CSi3 (11-20) (#160), 8.2 Å slab by DFT (PBE) (remark: doubtful: it includes the strain energy of another functional's geometry) → surface formation energy 0.82 J m-2
L11 NiCu (R-3m), (11-20) surface, 4.9 Å film by PET-OMat-S (machine-learned potential) → surface formation energy 2.16 J m-2
NbCoSn (F-43m), (110) surface, 6.2 Å film by PET-OMat-S (machine-learned potential) → surface formation energy 1.92 J m-2
PtCu6 (100) (#12), 12.9 Å slab by MEAM (force field) → surface formation energy 1.27 J m-2
BaPb (010) (#63), 12.9 Å slab by PW91 (remark: doubtful: it includes the strain energy of another functional's geometry) → surface formation energy 0.26 J m-2
FeB-type titanium monosilicide (001) (#62), 7.4 Å slab by DFT (PBEsol) (remark: doubtful: it includes the strain energy of another functional's geometry) → surface formation energy 2.71 J m-2
ScTiCN (11-20) (#160), 6.2 Å slab by DFT (PBE) → surface formation energy 2.52 J m-2
B32 LiZn (111), 7.1 Å slab by DFT (PBE) → surface formation energy 0.72 J m-2
ordered In0.25Ga0.25Al0.5P (010) (#8), 7.9 Å slab by DFT (r2SCAN) (remark: doubtful: it includes the strain energy of another functional's geometry) → surface formation energy 0.89 J m-2
ω-titanium (11-20), 9.1 Å slab by PET-MAD-S 1.6 (machine-learned potential) → surface formation energy 2.30 J m-2 [experimental value: Ti (phase not stated): mean surface energy = 1.69 J/m² (at the melting point)]
IrCo2 (001) (#15), 4.2 Å slab by DFT (PBE) → surface formation energy 2.13 J m-2
Ni2MnGa (100) (#139), 3.7 Å slab by DFT (r2SCAN) (remark: doubtful: it includes the strain energy of another functional's geometry) → surface formation energy 1.83 J m-2
RbSmS2 (11-20) (#166), 6.2 Å slab by DFT (PBEsol) → surface formation energy 0.65 J m-2
ordered Ga0.5Al0.5P (11-20) (#160), 7.7 Å slab by RPBE (remark: doubtful: it includes the strain energy of another functional's geometry) → surface formation energy 0.69 J m-2
Pb6S5Se (100) (#12), 18.9 Å slab by DFT (PBEsol) → surface formation energy 0.51 J m-2
wurtzite InN (P63mc), (11-20) surface, 7.1 Å film by DFT (PBE) (remark: doubtful: it includes the strain energy of another functional's geometry) → surface formation energy 1.29 J m-2
ThS (Fm-3m), (110) surface, 4.0 Å film by DFT-LDA → surface formation energy 1.58 J m-2
CoWP (010) (#62), 5.6 Å slab by DFT (r2SCAN) (remark: doubtful: it includes the strain energy of another functional's geometry) → surface formation energy 2.57 J m-2
NbMo2 (10-10) (#164), 13.1 Å slab by DFT (PBE) (remark: doubtful: it includes the strain energy of another functional's geometry) → surface formation energy 2.52 J m-2
ZnTe (F-43m), (110) surface, 10.9 Å film by DFT-LDA (remark: doubtful: it includes the strain energy of another functional's geometry) → surface formation energy 0.42 J m-2 [experimental value: surface energy = 0.56 J/m² ((110) face, fracture energy, fracture experiments)]
tellurium (100) (#65), 11.3 Å slab by DFT-LDA → surface formation energy 0.41 J m-2
CdSnTe2 (11-20) (#166), 8.9 Å slab by DFT (PBE) → surface formation energy 0.16 J m-2
MoAl5 (10-10) (#182), 12.7 Å slab by DFT-LDA (remark: doubtful: it includes the strain energy of another functional's geometry) → surface formation energy 2.17 J m-2
ordered Sn0.5Si1.5GeC (11-20) (#156), 5.5 Å slab by DFT (PBE) → surface formation energy 0.85 J m-2